When Ag on Al's site in wurtzite AlN (P63mc) (charge -1, spin 1/2, about C3v symmetry, nucleus: Al with 4 N at 1.86 to 1.91 Å, 1.86 Å from the atom with the most spin, mean of 3 alike) is calculated with HSE06 hybrid DFT (remark: the isotropic part lacks core polarization), the aluminum-27 A-tensor principal value closest to zero is -13.9 MHz, the intermediate-magnitude principal value of the ²⁷Al hyperfine tensor is -15.0 MHz and the ²⁷Al principal hyperfine constant A_ii (largest in magnitude) is -15.6 MHz.
When a nearest-neighbor Ga_Al–Cuᵢ pair in alpha-Al₂O₃ (charge 0, spin 1/2, about C3 symmetry, nucleus: Al with 6 O at 1.87 to 1.95 Å and 1 Cu at 2.28 Å, 4.37 Å from the atom with the most spin) is calculated with HSE06 hybrid DFT (remark: this charge is never the stable one; the isotropic part lacks core polarization), the aluminum-27 A-tensor principal value closest to zero is 4.13 MHz, the intermediate-magnitude principal value of the ²⁷Al hyperfine tensor is 4.13 MHz and the ²⁷Al principal hyperfine constant A_ii (largest in magnitude) is 6.38 MHz.